{"compound": "hexagonal Cs6AgAuO2", "space_group": "#187", "method": "LAK", "remark": "doubtful: it includes the strain energy of another functional's geometry", "formation energy [eV/atom]": -0.89}
{"compound": "hexagonal Pt2Te", "space_group": "#194", "method": "r2SCAN", "lattice constant a [Å]": 3.909, "lattice constant c [Å]": 8.869, "density [g/cm³]": 14.65, "mean distance to the nearest neighbour [Å]": 2.693, "shortest distance from Pt to its first shell of neighbours [Å]": 2.693, "longest distance from Pt to its first shell of neighbours [Å]": 2.939}
{"compound": "rhombohedral CaSr2Br6", "space_group": "#166", "method": "r2SCAN", "remark": "doubtful: it includes the strain energy of another functional's geometry", "formation energy [eV/atom]": -2.47}
{"compound": "Cs3K2AgSb2", "space_group": "R-3m", "system": "-3% biaxial strain in the (0001) plane", "method": "LDA", "volume [Å³/atom]": 35.9}
{"compound": "InAl2P3", "space_group": "I-4m2", "system": "at 8 GPa", "method": "PET-OMAD-S (machine-learned potential)", "volume [Å³/atom]": 20.2}
{"compound": "tetragonal ZrMoN", "space_group": "#129", "system": "uniaxial [110] strain of +0.5%", "method": "r2SCAN", "electron-phonon coupling constant λ": 0.511, "electrons' mean free path at 300 K [nm]": 7.049}
{"compound": "PtAlO2", "space_group": "R-3m", "method": "PBEsol", "lowest optical phonon at the zone centre (negative if imaginary) [cm⁻¹]": 175.1}
{"compound": "tetragonal ScInN2", "space_group": "#141", "system": "at a pressure of 5 GPa", "method": "r2SCAN", "remark": "without LO-TO splitting", "highest zone-center phonon frequency [cm-1]": 539}
{"compound": "orthorhombic Ga4BSb5", "space_group": "#44", "method": "PET-OMAD-S (machine-learned potential)", "remark": "without LO-TO splitting", "highest zone-center phonon frequency [cm-1]": 520}
{"compound": "purple plague (AuAl2)", "system": "under biaxial strain of -1.2% in the (001) plane", "method": "HSE06", "remark": "without LO-TO splitting", "highest zone-center phonon frequency [cm-1]": 271}
{"compound": "monoclinic AlPS2Se2", "space_group": "#5", "method": "PET-OMat-S+D3(BJ) (machine-learned potential)", "bulk modulus [GPa]": 31}
{"compound": "monoclinic SrCaP", "space_group": "#10", "method": "rVV10", "volume [Å³/atom]": 37.8}
{"compound": "tetragonal O", "space_group": "#136", "method": "QSGW", "calculated band gap [eV]": 10.12}
{"compound": "rhombohedral Al7P2As3Sb2", "space_group": "#160", "system": "under biaxial strain of -3% in the (10-10) plane", "method": "PET-MAD-S 1.6 (machine-learned potential)", "energy relative to the unstrained cell [meV/atom]": 18.61, "mean in-plane stress, positive in tension [GPa]": -4.274}
{"compound": "Zr4Te3Se", "space_group": "I4mm", "method": "rVV10", "volume [Å³/atom]": 25.4}
{"compound": "orthorhombic BaPb2O3", "space_group": "#74", "method": "HSE06", "calculated band gap [eV]": 2.21}
{"compound": "monoclinic BaSrSc2Te6", "space_group": "#8", "method": "PBEsol", "remark": "doubtful", "mean electron effective mass [m_e]": 0.92}
{"compound": "Ba2SnGe", "space_group": "Amm2", "system": "+0.75% biaxial strain in the (001) plane", "method": "HSEsol", "calculated band gap [eV]": 0.00}
{"compound": "monoclinic MoAsP", "space_group": "#12", "method": "SOGGA", "calculated band gap [eV]": 0.00}
{"compound": "Ta2NbIr", "space_group": "P42/mmc", "method": "r2SCAN", "formation energy [eV/atom]": -0.52}
{"compound": "orthorhombic V2BC", "space_group": "#38", "method": "HSE06", "volume [Å³/atom]": 8.4}
{"compound": "tetragonal Na2ScBO4", "space_group": "#82", "method": "AM05", "mean electron effective mass [m_e]": 0.56}
{"compound": "trigonal CsNaMoCl6", "space_group": "#149", "method": "SevenNet-0 (machine-learned potential)", "remark": "doubtful: it relaxed to a cell whose proportions differ from the given one's by over 8%", "volume [Å³/atom]": 33.7}
{"compound": "CdIn2PbCl6", "space_group": "R3", "method": "PET-MAD-S 1.6 (machine-learned potential)", "lowest optical phonon at the zone centre (negative if imaginary) [cm⁻¹]": 29.69}
{"compound": "rhombohedral Mg2SnGeS6", "space_group": "#146", "method": "PBEsol", "volume [Å³/atom]": 19.8}
{"compound": "orthorhombic NbRu3", "space_group": "#25", "system": "using the MoRu3 cell parameters", "method": "PBEsol", "calculated band gap [eV]": 0.00, "experiment": "unstrained NbRu3 (phase not stated): band gap = 0 eV (a metal, no gap)"}
{"compound": "Ruddlesden-Popper Ba2SnO4", "system": "under +3% shear between [001] and [100]", "method": "rigid-ion Morse (force field)", "remark": "without LO-TO splitting", "highest zone-center phonon frequency [cm-1]": 681}
{"compound": "monoclinic Al3InS6", "space_group": "#8", "system": "under biaxial strain of +3% in the (001) plane", "method": "r²SCAN+D4", "static dielectric constant": 6.6}
{"compound": "rhombohedral CuSnAsSe", "space_group": "#160", "method": "r2SCAN", "density of states within about 0.2 eV of the Fermi level [states/eV per atom]": 0.074}
{"compound": "orthorhombic La2Zr2BiPb", "space_group": "#74", "method": "rev-vdW-DF2", "calculated band gap [eV]": 0.00}
{"compound": "Mg3SnS4", "space_group": "P4/mmm", "method": "HISS", "remark": "without LO-TO splitting", "highest zone-center phonon frequency [cm-1]": 329}
{"compound": "orthorhombic ZrTi2Pd3Zn6", "space_group": "#44", "method": "HSE06", "formation energy [eV/atom]": -0.48}